* GaN, Fe(Ga) center, charge 0, spin 5/2, about C3v symmetry, nucleus: Fe with 4 N at 1.96 to 1.97 Å, part of the defect and with the most spin: HSE06 hybrid DFT (remark: transition-metal guests' couplings missed their lab check; the orbital term is left out, and may be large) A_iso(⁵⁷Fe) -15.5 MHz, axial component T of the ⁵⁷Fe hyperfine tensor (A∥ = a_iso + 2T) 0.04 MHz
* TaN (space group P-6m2, #187), H(i) center, most favorable position, H surrounded by 3 Ta and 6 N atoms, with respect to H in gaseous H2: r2SCAN meta-GGA (remark: not checked against measurements) dissolution energy neglecting zero-point vibrations 0.91 eV, ZPE-corrected solution energy 1.09 eV
* (101) surface of α-cristobalite SiO2 with a single-silanol density of 4.9 nm⁻², Hf atom (in H2HfI2N; bonded to N and 2 I, and to 2 O of the surface) of the adsorbed product of the step O-HfI3* + NH3 → O-HfI2(NH2)* + HI (earlier: HfI4 binds at O-H and loses I as HI), surface coverage 0.61 nm⁻²: HSE06 ΔSCF on r²SCAN+rVV10 geometries (remark: not checked against measurements; the product may have lower forms; less sure for a transition metal in a compound) ΔBE(Hf 4f7/2) vs. gas-phase HfI4 (reference Hf bonded to 4 I) -0.59 eV
* glassy HfO2, one H2 molecule, saddle-point configuration at one amorphous cell's Hf4O4 ring bottleneck, nearest atom 1.8 Å from the center in the gas-free matrix, minimum penetrant–matrix distance H–O 1.74 Å: r²SCAN+rVV10 (remark: a learned potential made the glass; for the intact gas, which may also react with the glass) total Bader charge of the molecule -0.04 e, bond length r of the molecule 0.769 angstrom, displacement of the most displaced atom of the amorphous host 0.38 angstrom, glass strain energy 0.50 eV
* zinc-blende GeSi, Mg(Ge) center: HSE06 hybrid DFT (remark: a charge may not be stable) ZPL position for electron capture by a center of charge 0 0.64 eV, E_rel (e⁻ capture at q = 0) 0.12 eV, average phonon energy for electron capture in charge state 0 40 meV, lower bound on the electron–phonon coupling strength (Huang–Rhys S) for electron capture at defect charge 0 3.0, classical electron capture barrier for charge state 0 0.59 eV, photoluminescence peak energy for radiative recombination of a conduction-band electron with the defect in charge state 0 0.52 eV
* CoSi2 (space group Fm-3m), randomly placed C atoms on Si sites, 12.1 per 100 lattice sites, or 18% of the Si sites: DFT (PBEsol) (remark: the lattice partly rebuilt itself on relaxing; not fully relaxed) typical d_NN(C–C) 3.01 angstrom, typical shortest C–Co distance for each C atom 1.91 angstrom, typical shortest C–Si distance for each C atom 2.07 angstrom, typical d_NN(Co–Co) 2.78 angstrom, typical shortest Co–Si distance for each Co atom 2.24 angstrom, typical d_NN(Si–Si) 2.49 angstrom
* bare tungsten(110), reaction Mo(PhEt)2 → C16H19Mo* + H* (by C-H scission; Mo(PhEt)2 = bis(ethylbenzene)molybdenum) at a full inhibitor layer of trimethoxy(propyl)silane (bound by Si(nPr)(OMe)3 → SiC5H13O2* + CH2O* + ½ H2; 2.0 per nm²), supercell area of 1.48 nm²: optB88-vdW//r²SCAN+rVV10 (remark: not checked against measurements; the inhibitors move aside, over an unknown barrier) ΔE‡ relative to the separated reactants 1.35 eV, energy barrier with respect to the adsorbed state 2.43 eV, transition-state destabilization by the inhibitor (positive if raised), inhibited minus uninhibited surface at their respective best sites 4.24 eV, adsorbed-product state energy with respect to the isolated reactants 0.72 eV
* Ge(100)-(2×1) surface made up of H–Ge–Ge–OH dimers with all OH groups on one side of the row, band of the Ge-O stretch of OH bonded to Ge (2 modes per cell) at the reacting site before the step O-H* + Hf(NMe2)4 → O-Hf(NMe2)3* + HNMe2, simulation cell of 1.3 nm²: DFT (PBEsol) (remark: not checked against measurements; rough, from few k-points) in-plane IR intensity per cell (x + y) 73 km/mol
* non-crystalline InGaZnO4, O atom (bonded to 2 In, 1 Ga and 1 Zn; 3.69 Å from the defect) at an O vacancy holding one H (charge -1; as H on metal; the missing O was bonded to 1 In, 1 Ga and 1 Zn; nearest metals Ga at 1.4 Å, In at 1.7 Å, Zn at 2.2 Å, Zn at 3.3 Å and In at 3.5 Å): r2SCAN meta-GGA (remark: not checked against measurements; a learned potential made the glass; metals trap two of the electrons, and in HSE06 such forms are almost never as stable as charge +1; without the cell's charged background, about 0.2 eV higher per unit of positive charge; with the core hole its sign may differ) initial-state O 1s core-level binding energy shift relative to the O average in the defect-free film -0.20 eV, ΔE_B(O 1s, initial state) with respect to the same site in the defect-free cell 0.08 eV
* the gas-phase reaction Hf(CH3O)(MeCp)2(CH3) + Si(NH2)4 → Hf(NHSi(NH2)3)(CH3O)(MeCp)(CH3) + MeCpH, second reactant: a molecular model of an amino group; surface modeled: silicon nitride; MeCpH: 1-methylcyclopentadiene: r²SCAN-D4//ωB97X-D3(BJ) (remark: not checked against measurements; the new group bends back onto the metal, which a surface may not allow) ΔH of reaction at 298 K 31.3 kJ mol⁻¹
* clean (111) surface of rhodium, surface Rh atom (bonded to 9 Rh, and to Cl and Mo of the adsorbate; 0.1 Å above the adsorbate-free surface's top heavy atom) beside intact adsorbed MoO2Cl2, surface coverage 1.01 nm⁻²: PBEsol ΔSCF on r²SCAN+rVV10 geometries (remark: its lab check passed, but had no case like this; at best metastable, as a reacted form is lower) Rh 3d5/2 binding energy (referenced to the Fermi level, calibrated to one measured line) 307.16 eV, Rh 3d5/2 core-level shift with respect to the substrate line -0.06 eV
* an O vacancy with added F near the interface of amorphous Al2O3 on amorphous InGaZn4O7, 0.1 Å into the amorphous Al2O3 from interface 1: r2SCAN meta-GGA (remark: one site in one model; shallow levels aren't counted) only stable charge state within the gap of amorphous InGaZn4O7 1 e
* NiAl (space group Pm-3m, #221), freestanding 0.61 nm thick membrane with (110) surface orientation, made, thickness: 3 atomic layers, adsorbate: Cl (ordered, top side only), coverage: 8.6 atoms/nm²: r2SCAN meta-GGA (remark: not checked against measurements; the adsorbed atoms are so close that they probably repel and overlap) chlorine adsorption energy ΔE_ads per adatom (referenced to ½ Cl2, negative if favorable, without zero-point correction) -1.78 eV
* gaseous TaBr4: PBE0-D3(BJ) electric dipole moment 0.00 D, HOMO energy level -5.66 eV, calculated HOMO-LUMO gap 2.41 eV, zero-point energy 8.4 kJ mol⁻¹, S_m° (T = 298 K) 417 J/(mol K)
* the gas-phase ion-pair formation e⁻ + AlMeBr → AlMe⁺ + Br⁻ + e⁻: r²SCAN-D4//ωB97X-D3(BJ) (remark: not checked against measurements) E_th (thermochemical, 0 K) 7.53 eV
* MoO2Cl2 adsorbed on Mo(111): r²SCAN+rVV10//rev-vdW-DF2 (remark: the same calculation in rev-vdW-DF2 missed its lab check on binding energies; some starts fell apart, so it may be short-lived) harmonic-oscillator adsorption free energy at 10 Pa, 200 °C -5.37 eV, harmonic-oscillator adsorption free energy at 10 Pa, 300 °C -5.07 eV, harmonic-oscillator adsorption free energy at 10 Pa, 400 °C -4.78 eV
* bare C54-TiSi2(001), surface Ti atom (bonded to 8 Si, and to Cl of the adsorbate; 0.1 Å above the adsorbate-free surface's top heavy atom; one of 2 alike) beside reacted SiH2Cl2 (split into SiH2 (on Si and Ti) and 2 × Cl (on Ti)), coverage 0.64 per nm²: r²SCAN ΔSCF on r²SCAN+rVV10 geometries (remark: its lab check passed, but had no case like this; the thin slab distorts; the surface is metastable, as it has a lower form; its calibration, in a metal, may not carry over; other products may be lower) Ti 2p3/2 binding energy (referenced to the Fermi level, calibrated to one measured line) 454.24 eV
* Si(100)-(2×1) surface made up of H–Si–Si–OH dimers with all OH groups on one side of the row, band of the Si-O stretch of O bonded to Hf and Si (mixed with the Hf-O stretch of O bonded to Hf and Si; one mode per cell) at the reacting site after the step O-H* + HfCl4 → O-HfCl3* + HCl, simulation cell of 1.2 nm²: r²SCAN+rVV10 (remark: the product may have lower forms) average length of the stretching bonds 1.650 angstrom, Cartesian interatomic force constant along the bond 22.3 eV/Å², band composition (share of the assigned motion) 58 %
* amorphous In-Ga-Zn-O (In:Ga:Zn = 3:1:2), Zn atom (bonded to 4 O; 2.88 Å from the defect) at interstitial H (charge +1; as a hydroxyl; nearest metals In at 2.6 Å, In at 2.7 Å, In at 2.7 Å, Zn at 2.9 Å and Ga at 3.0 Å): r2SCAN meta-GGA (remark: such values missed their lab check; a learned potential made the glass; the structure isn't a minimum in HSE06) ⁶⁷Zn quadrupolar coupling constant C_Q 22.1 MHz, η_Q 0.70
* dissociation of MnI(CO)4 into Mn(CO)4 and I in the gas phase: B2GP-PLYP-D3(BJ)//ωB97X-D3(BJ) (remark: not checked against measurements; a ground state's spin is unsure; spin-contaminated) 0 K bond dissociation energy 3.03 eV
* hydrolysis of the Si–H bond of SiH2F-H in water, pure water, 3 explicit water molecules added, via the associative pathway: PBE0-D3(BJ)/SMD//B3LYP-D4 (remark: this method missed its lab check) free energy of the pre-reaction complex with respect to the isolated reactants at 25 °C 20.7 kJ mol⁻¹, free energy of intermediate 1 (adduct) at 25 °C with respect to the separated reactants 16.8 kJ mol⁻¹, Gibbs energy ΔG of the 2nd intermediate (addition complex) relative to the infinitely separated reactants at 25 °C 56.8 kJ mol⁻¹, Gibbs energy of the third transition state relative to the separated reactants (Si-H breaks and H transfer, 25 °C) 61.8 kJ/mol, product-complex free energy at 25 °C, referenced to the free reactants -64.9 kJ mol⁻¹
* hydrogenated amorphous silicon, with 10% H (modelled as H12Si108), one N2 molecule: PBE0-D3(BJ) on r²SCAN+rVV10 geometries (remark: not checked against measurements; a learned potential made the glass; for the intact gas, which may also react with the glass; may be too low, as a cell with no path isn't counted; in some cells the gas is partly an ion, which semilocal DFT favours) activation energy for permeation, from the gas phase to the top of the easiest path through the glass (median of 3 cells) 2.43 eV, migration barrier from the lowest-energy site to the highest saddle point on the most favorable path through the glass, median across 3 simulation cells 2.07 eV
* C11b WSi2(110)/TaN(111)/C11b WSi2(110) junction with 7 atomic layers of Ta-terminated rock-salt TaN, lowest layer named first, shared in-plane supercell holding 3:7:3 surface cells, peak strain 3.4%, angle between close-packed rows across the lower interface 19°, across the upper 19°: PBEsol + spin-orbit coupling + Landauer transport (remark: the same calculation in r2SCAN missed its lab check on sharp joins of pure metals; an idealized interface; sensitive to the cell, as the crystal has few channels; a lower structure may exist) RA 15.9 fΩ m², average electron reflection coefficient 68.4 %, specific Landauer conductance (per unit area) 0.04296 ×10¹⁵ S/m²
* CH3CHC* on tetragonal MoSi2(110) (Mo/Si termination): rev-vdW-DF2 adsorbate net charge from Bader charge analysis -1.62 e, work function change upon adsorption at one adsorbate per 1.25 nm² -0.15 eV, highest harmonic wavenumber of the adsorbate 3006 cm⁻¹